First-principles data

Calculations on Er2CdGe2 [P4/mbm] with r2SCAN yield an absorption of a small sphere in water (400 to 700 nm) of 11 μm²/μm³ and an absorption of a small sphere in water (700 to 1350 nm) of 5.0 μm²/μm³.